First-principles data

- chlorinated monoclinic HfO2(-111), with 2.3 terminal Cl and 6.9 bridging Cl per nm², one impact of a neutral 15 eV Ar atom, incident along the normal, aimed at a point 0.1 Å from the middle of the widest gap between the top atoms, on a line that passes 0.14 Å from O 0.6 Å below the top and 1.89 Å from Hf 0.1 Å below the top, slab at 0 K, depths below the host's highest atom, negative above it: r2SCAN molecular dynamics (remark: the total energy wasn't well conserved; one trajectory, not a mean) gain in potential energy (at 53.7 fs) 8.71 eV, gain in potential energy (at 58.9 fs) 9.20 eV, gain in potential energy (at 132.3 fs) 10.48 eV, gain in potential energy (at 195.3 fs) 7.22 eV, gain in potential energy (at 219.3 fs) 7.34 eV, gain in potential energy (at 267.3 fs) 6.18 eV